{"formula": "VCrRh6", "sg": "P6_3/mmc", "xc": "DFT (r2SCAN)", "magnetic moment [μB per atom]": 0.00}
{"formula": "Cs3BAs2", "sg": "Immm", "xc": "DFT (PBE)", "formation energy [eV per atom]": -0.36}